When Co2NbSi2 (I4/mmm) (+2.4% biaxial strain in the (100) plane) is calculated with r2SCAN (remark: without LO-TO splitting), the highest zone-center phonon frequency is 520 cm-1. When AgAl7 (No. 47) is calculated with EAM (force field) (remark: without LO-TO splitting), the highest zone-center phonon frequency is 284 cm-1. When As4B5N (No. 44) is calculated with PET-OMat-S (machine-learned potential) (remark: without LO-TO splitting), the highest zone-center phonon frequency is 894 cm-1. When Al2In (No. 12) is calculated with HSE06 (remark: doubtful: it relaxed to a cell whose proportions differ from the given one's by over 8%; without LO-TO splitting), the highest zone-center phonon frequency is 244 cm-1. We ran PBEsol on CaCd2S4Zn (No. 160) (constrained to the CaCd2ZnSe4 lattice) (remark: without LO-TO splitting) and found that its highest zone-center phonon frequency is 287 cm-1. When AlAs5Ga2In2 (No. 119) (-0.8% isotropic strain within the (001) plane) is calculated with PBEsol (remark: without LO-TO splitting), the highest zone-center phonon frequency is 364 cm-1. We ran PET-OMat-S (machine-learned potential) on F6LiTlZr (No. 149) (constrained to the LiTlTiF6 lattice) (remark: without LO-TO splitting) and found that its highest zone-center phonon frequency is 569 cm-1. We ran r2SCAN on Zn2SnSiAs4 (I-42m) (+1.6% biaxial strain in the (001) plane) (remark: without LO-TO splitting) and found that its highest zone-center phonon frequency is 396 cm-1. We ran PBEsol on Ta3Cu (Cmmm) (remark: without LO-TO splitting) and found that its highest zone-center phonon frequency is 214 cm-1. When CsK2Sb (Fm-3m) is calculated with r2SCAN (remark: without LO-TO splitting), the highest zone-center phonon frequency is 109 cm-1. We ran r2SCAN on BBe2F2FrO3 (No. 155) (remark: without LO-TO splitting) and found that its highest zone-center phonon frequency is 1295 cm-1. When Au2Mg3 (No. 166) (constrained to the Au2Ag3 lattice) is calculated with r2SCAN (remark: without LO-TO splitting), the highest zone-center phonon frequency is 257 cm-1. We ran HSE06 on CoPd3 (No. 123) (-2% isotropic strain within the (001) plane) (remark: without LO-TO splitting) and found that its highest zone-center phonon frequency is 243 cm-1. We ran r2SCAN on Cd2K2OSe2 (No. 12) (-3% isotropic strain within the (010) plane) (remark: without LO-TO splitting) and found that its highest zone-center phonon frequency is 612 cm-1. When SrRhGa (P4/nmm) (-0.75% biaxial strain in the (001) plane) is calculated with PBEsol (remark: without LO-TO splitting), the highest zone-center phonon frequency is 239 cm-1. We ran PBEsol on In2N4ScY (No. 10) (remark: without LO-TO splitting) and found that its highest zone-center phonon frequency is 593 cm-1. When Al3LaPt4 (No. 166) (+2.25% (11-20) biaxial strain, out-of-plane dimension fixed) is calculated with r2SCAN (remark: without LO-TO splitting), the highest zone-center phonon frequency is 329 cm-1. When BrH2I3Na2 (No. 42) is calculated with r2SCAN (remark: without LO-TO splitting), the highest zone-center phonon frequency is 1074 cm-1. When InPO4 (Cmmm) (+3.6% shear strain between [010] and [100]) is calculated with HSE06 (remark: without LO-TO splitting), the highest zone-center phonon frequency is 896 cm-1. We ran PBEsol on AlAsGaIn2P3 (No. 8) (-0.5% isotropic strain within the (010) plane) (remark: without LO-TO splitting) and found that its highest zone-center phonon frequency is 400 cm-1. When Hf2NbSe2Te4 (No. 156) (+1.5% axial strain along [11-20] at fixed cross-section) is calculated with rVV10 (remark: without LO-TO splitting), the highest zone-center phonon frequency is 228 cm-1. When AsGa2Sb (No. 156) (at 2 GPa) is calculated with GAM (remark: without LO-TO splitting), the highest zone-center phonon frequency is 240 cm-1. We ran r2SCAN on Al3InP2Sb2 (No. 156) (remark: without LO-TO splitting) and found that its highest zone-center phonon frequency is 437 cm-1. We ran PET-OMat-S (machine-learned potential) on BaFCl (P4/nmm) (remark: without LO-TO splitting) and found that its highest zone-center phonon frequency is 270 cm-1.